Calculated properties

Formula  Case  Method  Result
gaseous MoCp2(OMe)  name: bis(cyclopentadienyl)(methoxo)molybdenum  ωB97M-V//ωB97X-D3(BJ)  Mo 4d share of the extra electron's orbital in the relaxed anion 74 %; C 2p share of the extra electron's orbital in the relaxed anion 18 %; root-mean-square radius of the extra electron's orbital in the relaxed anion 1.7 Å
gaseous MoCl5(NH2)  name: amidopentachloromolybdenum  ωB97M-V//ωB97X-D3(BJ)  Mo 4d share of the extra electron's orbital in the relaxed anion 62 %; Cl 3p share of the extra electron's orbital in the relaxed anion 32 %; root-mean-square radius of the extra electron's orbital in the relaxed anion 1.7 Å